compound, space group, functional, result
HfBaP₂, C2/m, DFT-HSE06, density of states within about 0.4 eV of the Fermi energy 0.100 states/eV per atom; Γ-point frequency of the computational cell's topmost phonon branch 321.4 cm⁻¹
HgCd3STe3, Amm2, vdW-DF2, formation energy from the elements -0.36 eV/atom
GeBiTe₃, R-3, rVV10, ρ 6.346 g/cm^3; ⟨dNN⟩ 2.733 angstrom; length of lattice vector a 7.521 angstrom; c 21.30 angstrom; mean bond length between the Bi site and its 6 nearest neighbours 3.227 angstrom
Zn₂Pt₃La, P6/mmm, DFT-PBEsol, theoretical bandgap energy 0.00 eV